Calculations on the reaction Zr* + 4 F* + 3 SiCl4(g) → Zr vacancy + ZrFCl3(g) + 3 SiFCl3(g) at a top Zr atom (originally bonded to 6 F) on β-ZrF4(100) (1.54 nm² cell) with rev-vdW-DF2//r2SCAN+rVV10 (remark: r2SCAN+rVV10 missed its lab check on which materials etch) yield an overall reaction energy per atom removed of 1.80 eV.
With ωB97M-V//r2SCAN+rVV10, we obtain for the reaction Zr* + 4 F* + Si(CH3)3(OCH3)(g) → Zr vacancy + ZrF3(OCH3)(g) + SiF(CH3)3(g) at a top Zr atom (originally bonded to 6 F) on β-phase ZrF4(-111) (lateral cell area of 1.80 nm²) (remark: r2SCAN+rVV10 missed its lab check on which materials etch) an overall reaction energy per atom removed of 2.58 eV.
Calculations on the reaction Al* + 3 F* + 2 Ga(NMe2)3(g) → Al vacancy + AlF(NMe2)2(g) + 2 GaF(NMe2)2(g) at a top Al atom (originally bonded to 5 F) on alpha-AlF3 (01-12), 5-fold coordinated site (lateral cell area of 1.92 nm²) with RPBE//r2SCAN+rVV10 (remark: r2SCAN+rVV10 missed its lab check on which materials etch) yield an overall reaction energy per atom removed of 3.52 eV.
Calculations on the reaction Al* + 3 F* + 2 Ga(NMe2)3(g) → Al vacancy + AlF(NMe2)2(g) + 2 GaF(NMe2)2(g) at a top Al atom (originally bonded to 3 O and 3 F) on fluorinated α-Al2O3(0001) with 15.3 F/nm² (lateral cell area of 1.37 nm²) with HSE06-D3(BJ)//r2SCAN+rVV10 (remark: r2SCAN+rVV10 missed its lab check on which materials etch) yield an overall reaction energy per atom removed of 5.12 eV.